Calculated properties

Task: estimate the PBE result for the (110) surface of BaCuInH$_{6}$ (space group F$\bar{4}$3m, no. 216) (10.8 Å thin film).
Answer: DOS within ~0.2 eV of E$_{F}$ 0.170 states/eV per atom

Task: estimate the PBEsol0 result for Al$_{3}$PSb$_{2}$ (space group I$\bar{4}$m2, no. 119).
Answer: computed width of the largest electronic gap close to E$_{F}$ 2.094 eV and computed HOMO-LUMO gap 2.094 eV

Q: What does r2SCAN give for Cu at the Li position in wurtzite lithium bromide (1 out of 18)?
A: The lattice parameter a is 4.136 angstrom, the c-axis lattice parameter is 6.664 angstrom, the avg. dopant–NN distance (4 neighbors) is 2.467 angstrom and the per-atom volume change ΔV/V$_{0}$ is -0.520 %.

Q: What does HSE06@PBE give for the (010) surface of GeSiN$_{2}$O (space group Cc, no. 9) (5.6 Å thin film)?
A: The valence band maximum below the vacuum level is 7.25 eV.

Task: estimate the PBEsol result for the (010) surface of orthorhombic PtSi (space group Pnma) (5.5 Å film).
Answer: DOS within ~0.4 eV of E$_{F}$ 0.428 states/eV per atom

Task: estimate the LDA result for Sc2PBr3 (space group P4/mmm).
Answer: heat of formation -1.61 eV atom⁻¹

Q: What does revTPSS give for Si$_{3}$Ge (space group P$\bar{4}$m2, no. 115)?
A: The ΔH$_{mix}$ from the Fd$\bar{3}$m end members Ge and Si is 18.08 meV atom⁻¹.

Task: estimate the PBE result for a 2D form of W$_{2}$S$_{3}$Se (space group Cm, no. 8) (2-layer-thick film) (remark: doubtful).
Answer: valence band maximum below the vacuum level 5.53 eV

Task: estimate the PBEsol result for Mg$_{2}$HfSnO$_{6}$ (space group R3, no. 146).
Answer: total (electronic + ionic) dielectric constant 13.7

Task: estimate the PBE0@PBE result for the (001) surface of strontium diiodide (space group Pnma, no. 62) (12.8 Å thin film).
Answer: electron affinity χ 2.86 eV

Q: What does r2SCAN give for GaAlPSb (space group P3m1, no. 156)?
A: The computed VBM–CBM gap is 0.00 eV.

Task: estimate the PBE result for the (101) surface of TaP$_{4}$ (space group P4/mmm, no. 123) (8.1 Å thin film) (remark: doubtful: it includes the strain energy of another functional's geometry).
Answer: surface energy per unit area 0.79 J/m^2

Task: estimate the HSE06 result for the (110) surface of Mg3ZnO4 (space group P4/mmm) (10.7 Å film).
Answer: valence band maximum below the vacuum level 5.99 eV

Task: estimate the rev-vdW-DF2 result for a (010) film of TaNb3Ru4 (about 12 Å thick (on the ordered crystal's own axes), with V for the outermost Nb).
Answer: computed VBM–CBM gap 0.00 eV

Task: estimate the LDA result for the (001) surface of monoclinic ZrO2 (space group P21/c) (10.4 Å film) (remark: doubtful: it includes the strain energy of another functional's geometry).
Answer: surface energy per unit area 1.84 J/m^2
As measured, ZrO2 (monoclinic, P21/c) has a mean surface energy of 2.9 J/m² (surface enthalpy, hydrated surface, averaged over facets, calorimetry on nanoparticles).

Task: estimate the PBEsol result for the (110) surface of Hf2ZrCN2 (space group I4mm) (4.5 Å film).
Answer: WF 2.63 eV

Task: estimate the PBE result for Ni substituting for Co (site 4 of 4) in Co8GeSi7 (space group R3) (1 in 16).
Answer: computed HOMO-LUMO gap 0.000 eV

Q: What does PET-OMat-S (machine-learned potential) give for zirconium disulphide (space group P6$_{3}$/mmc, no. 194) (remark: doubtful: it includes the strain energy of another functional's geometry)?
A: The heat of formation is -1.35 eV atom⁻¹.
As measured, ZrS2 (P-3m1) has a formation enthalpy of -135.3 kcal/mol (298 K).

Task: estimate the LDA result for TaW$_{3}$Ge$_{4}$Si$_{4}$ (space group Cm, no. 8) (remark: doubtful: it includes the strain energy of another functional's geometry).
Answer: heat of formation -0.26 eV atom⁻¹

Task: estimate the PBEsol result for the (100) surface of Ta2Nb3WC6 (space group C2/m) (9.4 Å film).
Answer: average nearest-neighbour interatomic distance 2.144 angstrom, vertical distance between the film's topmost and bottommost nuclei 7.923 angstrom and separation of the closest pair of atoms 2.078 angstrom

Task: estimate the PBE result for baddeleyite titanium(IV) oxide.
Answer: heat of formation -3.01 eV atom⁻¹
When TiO2 (rutile, P42/mnm) is measured, the formation enthalpy is -944 kJ/mol (298 K).

Task: estimate the PET-OMat-S (machine-learned potential) result for a neutral Sb vacancy in gallium(III) antimonide (space group P3m1, no. 156) (Sb-rich limit, 36-atom supercell).
Answer: formation energy 2.61 eV

Task: estimate the PBE+D4 result for the (100) surface of In3P2As (space group I-4m2) (4.2 Å film).
Answer: valence band maximum below the vacuum level 5.27 eV

Task: estimate the r2SCAN result for the (010) surface of GaAlAs2 (space group Cm) (4.0 Å film).
Answer: valence band maximum below the vacuum level 5.86 eV